Vanadium (V, which isn't a vacancy) on Si's site in 3C-SiC (F-43m) (3C polytype, charge -1, spin 1, about Td symmetry, nucleus: Si with 4 C at 1.89 Å, 5.34 Å from the atom with the most spin, mean of 12 alike) was studied in HSE06 hybrid DFT (remark: the isotropic part lacks core polarization), where its ²⁹Si Fermi contact term equals -0.48 MHz and its silicon-29 dipolar hyperfine coupling constant (A∥ − A_iso)/2 equals -0.09 MHz.
Bi at a substitutional site (BiSi) in diamond cubic Si (charge 0, spin 1/2, about Td symmetry, nucleus: Si with 3 Si at 2.33 Å and 1 Bi at 2.63 Å, with the most spin, mean of 4 alike) was studied in PBEsol on HSE06 geometries (remark: the cell is far too small for this state; the isotropic part lacks core polarization), where its ²⁹Si Fermi contact term equals -2.67 MHz and its silicon-29 dipolar hyperfine coupling constant (A∥ − A_iso)/2 equals -4.23 MHz.
A Mg–P defect pair (MgSi–PSi) in β-Si3N4 (charge 0, spin 1/2, about C1 symmetry, nucleus: Si with 4 N at 1.73 to 1.74 Å, 3.31 Å from the atom with the most spin) was studied in HSE06 hybrid DFT (remark: the isotropic part lacks core polarization), where its ²⁹Si Fermi contact term equals 4.40 MHz and its silicon-29 dipolar hyperfine coupling constant (A∥ − A_iso)/2 equals -0.52 MHz.
Within r²SCAN on HSE06 geometries, a B–Na defect pair (B_Si–Na_i) in alpha-quartz SiO2 (charge +1, spin 1/2, about C1 symmetry, nucleus: Si with 4 O at 1.59 to 1.67 Å, 1.67 Å from the atom with the most spin) (remark: not fully relaxed; the isotropic part lacks core polarization) is found to have a ²⁹Si Fermi contact term of 36.5 MHz and a silicon-29 dipolar hyperfine coupling constant (A∥ − A_iso)/2 of -0.60 MHz.